Simulation summary

Hf2Ti2VN5 in I4/mmm, at 16 GPa / r2SCAN meta-GGA / density of states within about 0.2 eV of the Fermi energy 0.433 states/eV per atom
Pd2GaSb in Pmn2_1 / DFT-LDA / density of states within about 0.2 eV of the Fermi energy 0.290 states/eV per atom
layered LiTiO2 in R-3m / GGA-PBEsol / density of states within about 0.2 eV of the Fermi energy 0.397 states/eV per atom / avg. Fermi velocity v_F 3.862 10⁵ m/s
HfAlC2 in R-3m / PW91 / density of states within about 0.2 eV of the Fermi energy 0.527 states/eV per atom / avg. Fermi velocity v_F 4.585 10⁵ m/s